Simulation summary

crystal, symmetry, system, functional, remark, result
ScPt2In, "P4/mmm, #123", "(110) facet, 17.0 Å slab", DFT (LDA), doubtful: it includes the strain energy of another functional's geometry, surface energy σ 1.2 J/m2
SrCuMnSe3, "P2_1/m, #11", "(010) facet, 5.9 Å slab", DFT-HSE06, -, mean density of states in a window of roughly ±0.2 eV centred on EF 0.138 states/eV per atom; spin polarisation in the vicinity of the Fermi level 100 %; largest atomic spin magnetic moment 4.185 μ_B
CaMgSbI, "R-3m, #166", "free-standing 2D crystal, 1-layer slab", HSE06+D3, -, CBM depth below vacuum 3.5 eV
Y2Ir2O7, Fd-3m, "In substituting for Ir, 1 in 8", r²SCAN+SOC, -, substitutional energy -1.7 eV
TiCr2, "Fd-3m, #227", -, DFT-r2SCAN, -, mean density of states in a window of roughly ±0.4 eV centred on EF 0.586 states/eV per atom
SrFeCoSi2, I-4m2, "(100) surface, 5.9 Å film", DFT-HSE06, doubtful, work function 3.4 eV
Mg4Ta3MnN8, R-3m, "P substituting for N (next to 3 Mg and 3 Ta), 1 in 16", DFT-PBEsol, -, mean density of states in a window of roughly ±0.4 eV centred on EF 0.317 states/eV per atom
Hf4Sb2AsP, P-3m1, "neutral As-on-P antisite, 32-atom cell", v2-sregTM, -, mean density of states in a window of roughly ±0.4 eV centred on EF 0.257 states/eV per atom